Computed values

cubic perovskite CsI3Pb, at 2 GPa by PET-OMAD-S+D3(BJ) (machine-learned potential) (remark: without LO-TO splitting) => highest Γ-point phonon frequency 132 cm^-1
Nb4TaN5 (space group P-6m2), +2% uniaxial strain along [0001], other dimensions held by DFT-PBE => average DOS within approximately ±0.2 eV of the Fermi level 0.082 states/eV per atom